Simulation summary

Ru2Pt2NiAl5 (P4/mmm), (110) surface, 6.4 Å film | HSE06 | calculated bandgap 0.00 eV
Na3Ca2BiO6 (Fddd), (001) surface, 5.0 Å thick layer | LAK | calculated bandgap 1.89 eV